reaction Ru(cymene)(tmm)* → Ru(cymene)* + tmm* on Ru(0001) precovered with 7.5 O per nm², 1.59 nm² cell, cymene: p-cymene, tmm: trimethylenemethane by r2SCAN+rVV10//rev-vdW-DF2 (remark: the same calculation in rev-vdW-DF2 missed its lab check on clean surfaces' barriers; any barrier to entering the layer is left out; only an estimate, as no saddle converged) -> saddle-point energy with respect to the gaseous reactant -1.68 eV
CH3OH* → CH3O* + H* on EtCp-precovered Rh(211) (1.7 EtCp/nm²), simulation cell of 1.78 nm² in the surface plane by r2SCAN+rVV10//rev-vdW-DF2 (remark: the same calculation in rev-vdW-DF2 missed its lab check on clean surfaces' barriers; any barrier to entering the layer is left out; the slab's lower magnetic state isn't used) -> saddle-point energy with respect to the gaseous reactant -0.32 eV